DFT results

crystal	symmetry	system	method	d<sub>min</sub>(As–X) in bulk, X = any neighboring atom, charge state +1 [Å]	Löwdin charge of As in the bulk, charge state +1 [e]
Ge (germanium)	Fd-3m, #227	As_Ge at the 90° Shockley partial, Burgers vector 1/6⟨112⟩, line along ⟨110⟩, glide plane (111), core structure: glide set, with the double-period reconstruction, one defect per 16.1 Å of line	DFT-r2SCAN	2.5	0.08